DFT results

A neutral tantalum-site vacancy in Sc$_2$TaRh$_9$ intermetallic (No. 123) (48-atom simulation cell, with respect to the elemental phases) was studied in r²SCAN, where its energy of formation equals 4.7 eV.
A neutral cobalt antisite on the silicon site in CoAlSi (cobalt aluminum silicide) (No. 11) (36-atom simulation cell, with respect to the elemental phases) was studied in r²SCAN, where its energy of formation equals 1.3 eV.
A neutral zinc-site vacancy in HfRhPtZn intermetallic (No. 119) (32-atom simulation cell, with respect to the elemental phases) was studied in r²SCAN+SOC (remark: doubtful: it includes the strain energy of another functional's geometry), where its energy of formation equals 1.8 eV.
A neutral zinc-site vacancy (site 2 of 3) in MgCdZn$_3$O$_5$ (magnesium cadmium zinc oxide) (No. 8) (30-atom simulation cell, with respect to the elemental phases) was studied in AM05 (remark: doubtful: it includes the strain energy of another functional's geometry), where its energy of formation equals 6.1 eV.
Within HSE06, a neutral aluminum-site vacancy (next to 2 As and 2 Sb) in Al$_3$Ga$_5$As$_2$Sb$_6$ (No. 6) (32-atom simulation cell, with respect to the elemental phases) (remark: doubtful) is found to have an energy of formation of 3.5 eV.
Within SCAN, a neutral indium-site vacancy (site 3 of 4) in In$_3$As$_2$Sb (No. 25) (24-atom simulation cell, with respect to the elemental phases) (remark: doubtful: it includes the strain energy of another functional's geometry) is found to have an energy of formation of 2.7 eV.
Within r²SCAN, a neutral rubidium-site vacancy (next to 6 S) in Rb$_4$Fe$_2$S$_5$ (rubidium iron sulfide) (No. 2) (44-atom simulation cell, with respect to the elemental phases) (remark: not the ground state; doubtful: the cell isn't fully relaxed) is found to have an energy of formation of 2.9 eV.
Within PBEsol, a neutral Ti vacancy (next to 8 Ge and 4 Ti) in HfTi3Ge4 (Pmmm) (32-atom cell, from the pure elements) is found to have an energy of formation of 2.1 eV.
A neutral O vacancy (5-fold site) in Sc4O5 (I4/m) (36-atom cell, Sc-rich) was studied in MACE-MPA-0 (machine-learned potential), where its energy of formation equals 0.4 eV.
A neutral aluminum-site vacancy in Zr$_3$CoAl$_3$Sn$_2$ intermetallic (No. 157) (27-atom simulation cell, with respect to the elemental phases) was studied in MACE-MPA-0 (machine-learned potential), where its energy of formation equals 1.7 eV.
A neutral Ca-on-Zn antisite (8-fold site) in Ca2Au3Zn6 (P31m) (33-atom cell, from the pure elements) was studied in MACE-MPA-0 (machine-learned potential), where its energy of formation equals 0.5 eV.
A neutral fluorine-site vacancy (12-fold site) in beta-ThNa$_2$F$_6$ (27-atom simulation cell, with respect to the elemental phases) was studied in r²SCAN, where its energy of formation equals 6.7 eV.
Within PBEsol, a neutral phosphorus antisite on the nitrogen site (site 4 of 5) in Al$_5$InN$_5$P (No. 8) (36-atom simulation cell, with respect to the elemental phases) is found to have an energy of formation of 3.0 eV.
Within MACE-MPA-0 (machine-learned potential), a neutral nitrogen-site vacancy in Sr$_4$LiB$_3$N$_6$ (No. 229) (28-atom simulation cell, with respect to the elemental phases) is found to have an energy of formation of 3.3 eV.
Within SevenNet-l3i5 (machine-learned potential), a neutral Se vacancy (4-fold site) in a sheet of AgBSe2 (32-atom cell, from the pure elements) is found to have an energy of formation of 1.0 eV.
A neutral Se interstitial in NaCrSe2 (P-3m1) (36-atom cell, from the pure elements) was studied in r²SCAN+rVV10, where its energy of formation equals 2.2 eV.
Within SCAN, a neutral molybdenum antisite on the ruthenium site in Mo$_3$Ru intermetallic (No. 223) (in the ruthenium-rich limit, using a cell of 32 atoms) (remark: doubtful: it includes the strain energy of another functional's geometry) is found to have an energy of formation of 0.1 eV.
A neutral indium-site vacancy (site 1 of 7) in In$_7$N$_2$P$_2$Sb$_3$ (No. 160) (42-atom simulation cell, with respect to the elemental phases) was studied in r²SCAN+SOC (remark: doubtful: it includes the strain energy of another functional's geometry), where its energy of formation equals 0.2 eV.
A neutral Au interstitial in CoAuIn3 (P3m1) (30-atom cell, from the pure elements) was studied in MACE-MPA-0 (machine-learned potential), where its energy of formation equals 0.9 eV.
Within LDA, a neutral Mn-on-Pt antisite (site 1 of 4) in Sc2MnPt9 (P4/mmm) (24-atom cell, from the pure elements) (remark: doubtful: it includes the strain energy of another functional's geometry) is found to have an energy of formation of 0.7 eV.
Neutral interstitial scandium in Ba$_2$ScIrO$_6$ (barium scandium iridium oxide) (No. 225) (30-atom simulation cell, with respect to the elemental phases) was studied in SevenNet-l3i5 (machine-learned potential), where its energy of formation equals -1.0 eV.
A neutral zinc-site vacancy in Zn$_3$Al$_2$Te$_6$ (zinc aluminum telluride) (No. 146) (33-atom simulation cell, with respect to the elemental phases) was studied in AM05 (remark: doubtful: it includes the strain energy of another functional's geometry), where its energy of formation equals 1.3 eV.
Within SG4, a neutral Sb-on-Rh antisite in LaIrRhSb2 (P4/nmm) (30-atom cell, from the pure elements) (remark: doubtful: it includes the strain energy of another functional's geometry) is found to have an energy of formation of 0.9 eV.
Within WC, neutral nitrogen at an interstitial site in AgAl$_2$Te$_4$ (silver aluminum telluride) (No. 111) (28-atom simulation cell, with respect to the elemental phases) (remark: doubtful: it includes the strain energy of another functional's geometry) is found to have an energy of formation of 0.5 eV.